Calculated properties

* non-crystalline InGaZnO4, Ga atom (bonded to 5 O; 3.85 Å from the defect) at an O vacancy holding one H (charge -1; as H on metal; the missing O was bonded to 3 In and 1 Zn; nearest metals Zn at 1.7 Å, In at 2.0 Å, In at 2.3 Å, In at 2.3 Å and Zn at 3.0 Å): r2SCAN (remark: not checked against measurements; a learned potential made the glass; it may ionize in a larger cell; metals trap two of the electrons, and in HSE06 such forms are almost never as stable as charge +1; without the cell's charged background, about 0.2 eV higher per unit of positive charge; with the core hole its sign may differ) Ga 1s XPS binding energy shift (initial-state approximation) referenced to the mean of all Ga sites in the defect-free film -0.02 eV, initial-state ΔBE(Ga 1s) vs. the same atom without the defect 0.08 eV